Computed values

compound  case  theory  remark  bond dissociation energy at 0 K [eV]
gas-phase dissociation YCl3(PMe3) → YCl2(PMe3) + Cl  -  PBE0-D3(BJ)//ωB97X-D3(BJ)  not checked against measurements  5.72
the gas-phase dissociation Pt(CO)3(py) → Pt(CO)2(py) + CO  py: pyridine  PBE0-D3(BJ)//ωB97X-D3(BJ)  not checked against measurements  0.80
gas-phase dissociation WHEt5 → WEt5 + H  -  ωB97M-V//ωB97X-D3(BJ)  not checked against measurements  2.14
gas-phase dissociation MoO2Cl(NMe2) → MoO2Cl + NMe2  -  CCSD(T)//ωB97X-D3(BJ)  not checked against measurements; some of this molecule's thresholds have a large triples correction  3.77